First-principles data

r2SCAN+rVV10 run on single-layer SnS2/Mo(100) (remark: the sheet didn't stay whole) finished: W_ad (unrelaxed) = 7.917 J m-2, vertical separation d_z at the interface = 1.306 Å, contact work function = 3.893 eV, vacuum level with the sheet relative to that without it = 1.750 eV
r2SCAN+rVV10 with HSE06 band edges run on NbIr(101)/AlGaN2(100) [wurtzite (11-20)] interface (remark: this method failed a lab check: a barrier's change between two metals on one substrate) finished: Φ_Bn = 1.89 eV, Φ_Bp = 2.50 eV
HSE run on Te substituting for Si at the Si(001)/SiO2 interface (abrupt model), 1.69×10¹⁴/cm² (remark: another sort of site lies lower; energies inside the oxide are probably several eV too high; a lone dopant may differ; an idealized interface; this method failed its lab check) finished: relative energy E_rel on an interior Si lattice site (main interface site taken as zero) = 0.22 eV, ΔE (substituting for Si in Si atomic layer 3, relative to the main interface site) = 0.00 eV, energy difference ΔE (substitutional site in the 2nd Si atomic plane minus main interfacial site) = -0.02 eV, relative energy of the impurity substituting for O at the interface, referenced to the main interface site = -0.60 eV, energy at the Si site in bulk SiO2 relative to the main interface site = 5.27 eV
HSE06+SOC run on CdSe0.6875Te0.3125/Hg0.1875Cd0.8125Se on GaSb(001) finished: E_c(Hg0.1875Cd0.8125Se) - E_c(CdSe0.6875Te0.3125) = -0.373 eV, E_v(CdSe0.6875Te0.3125) - E_v(Hg0.1875Cd0.8125Se) = 0.320 eV, calculated energy gap of CdSe0.6875Te0.3125 = 1.088 eV, calculated energy gap of Hg0.1875Cd0.8125Se = 1.035 eV
r2SCAN+rVV10 run on Pm-3n Mo3Si(110) on R3m GeTe(11-20) (remark: this method failed a lab check: work of separation) finished: work of separation W_sep = 3.35 J m-2
r²SCAN run on a-HfO2 with a crystalline Nb3MoC4 overlayer, with 2 O/nm² at the interface (remark: a learned potential made the glass; this method failed its lab check) finished: EWF = 4.995 eV
r2SCAN+rVV10 with HSE06 band edges run on R-3m KErTe2(10-14) on C2/c Y2SiO5(20-1) (remark: 4f levels left out) finished: E_v(KErTe2) - E_v(Y2SiO5) = 3.25 eV, E_c(KErTe2) - E_c(Y2SiO5) = -1.66 eV
HSE06+SOC run on InAs/InxAl1−xSb (x = 0.1875) (substrate: GaSb(001)) finished: E_c(In0.1875Al0.8125Sb) - E_c(InAs) = 1.385 eV, E_v(InAs) - E_v(In0.1875Al0.8125Sb) = -0.340 eV, calculated energy gap of InAs = 0.263 eV, calculated energy gap of In0.1875Al0.8125Sb = 1.307 eV